zinc blende indium(III) phosphide, P(In) center, charge +1, spin 1/2, about C3v symmetry, nucleus: In with 4 P at 2.56 to 2.57 Å, 10.51 Å from the atom with the most spin, mean of 3 alike by PBEsol on HSE06 geometries (remark: its structure isn't quite that of the measured centre; the isotropic part lacks core polarization) → isotropic part of the ¹¹⁵In hyperfine interaction 36.1 MHz, axial component of the ¹¹⁵In hyperfine tensor, (A∥ − a_iso)/2 1.12 MHz